First-principles data

formula & space group & functional & remark & theoretical band gap [eV] & experiment \\
\hline
Hg1 Mn1 Rh2 & P2$_{1}$/m & r²SCAN & - & 0.00 & - \\
Ba2CeNbN4 & P4/nmm & r²SCAN & - & 0.00 & - \\
Ba1 Be3 O4 & P6$_{3}$22 & HSE06 & - & 5.88 & - \\
In1 N35 Si14 Ta8 W6 & P-6 & PBEsol & without spin-orbit coupling & 0.00 & - \\
Hg(NO3)2 & P42/nmc & r2SCAN+D4 & - & 2.67 & - \\
Bi1 I1 Sr2 & C2/c & HSE06 & - & 1.51 & - \\
Ni1 O6 Ru1 Sr2 & I4/m & r²SCAN & - & 0.00 & - \\
Co2 Hf2 Na5 O24 Tl1 V6 & C2/c & HSE06 & - & 3.05 & - \\
Ac1 Ba13 La1 O42 Sn13 & P1 & B3LYP & - & 3.09 & - \\
Al1 Ga1 In2 N4 & R3m & r2SCAN+rVV10 & - & 0.69 & - \\
F36 K1 Na11 Rh6 & P3 & HSE06 & - & 2.31 & - \\
Ca1 O6 Te1 Zr1 & P312 & r²SCAN & - & 3.44 & - \\
O64 Pd1 W16 Zr7 & R3 & r²SCAN & - & 2.26 & - \\
Be2 Mg1 Te4 Zn1 & P2$_{1}$ & HSE06 & - & 2.79 & - \\
Zr32BC24N7 & P4/mmm & r²SCAN & - & 0.00 & - \\
Ba12Mg2ZrAs8Se4 & P2 & r2SCAN+rVV10 & - & 0.92 & - \\
CsCl-type LaZn & Pm-3m & r²SCAN & - & 0.00 & band gap 0 eV (B2, a metal, no gap) \\
Ag4Zn2Br3Cl5 & P-43m & r²SCAN & - & 2.16 & - \\
Co3 Cs8 Fe1 N14 Re1 W3 & P1 & r²SCAN & - & 0.42 & - \\
Nb1 O6 Re1 & P2$_{1}$/m & HSE06 & - & 2.17 & - \\
Hg3 S4 Zn1 & I-42m & HSE06 & - & 0.97 & - \\
Ba$_{4}$SrH$_{4}$(CN$_{2}$)$_{3}$ & R-3m & HSE06 & - & 3.97 & - \\
Ba31 Br1 H1 O31 & P1 & PBE0 & - & 4.22 & - \\
potassium phosphate tribasic & Pnma & HSE06 & - & 5.82 & - \\
As6 Sn2 Sr5 & Pbam & G0W0 with spin-orbit coupling & - & 0.88 & - \\
Au1 O2 Sc1 & P6$_{3}$/mmc & HSE06 & - & 3.01 & - \\
PbCu4Au3O12 & Im-3 & HSE06 & - & 0.25 & - \\
Fe1 Ga1 Rh2 & P4/mmm & r²SCAN & - & 0.00 & - \\
LuMo(PO4)3 & R-3 & r²SCAN & - & 2.04 & - \\
Fe1 Sn1 Zr1 & F-43m & r²SCAN & - & 0.00 & - \\
potassium tetrasilicate & R3m & HSE06 & - & 5.65 & - \\
H1 Ir1 O2 & R-3m & HSE06 & - & 3.26 & - \\